First-principles data

Crystal, Symmetry, Theory, Calculated Eg^dir [eV]
KBaPb2Hf2TiTaS12, "P1, triclinic", HSE06, 1.40
Pb3Ge10Te10S3, "R3, rhombohedral", HSE06, 1.11